Simulation summary

SnCd2HgSe4 (space group I-4) | HSE | enthalpy of mixing ΔH_mix from the I-42m end members SnHg3Se4 and SnCd3Se4: 2.044 meV per atom
CdHg2Se4Sn (space group I-42m) | GGA-PBEsol | enthalpy of mixing ΔH_mix from the I-42m end members SnHg3Se4 and SnCd3Se4: 2.413 meV per atom